AgAuAs2O4 (space group Pm) by RS-DDH => calculated band gap E_g 2.6 eV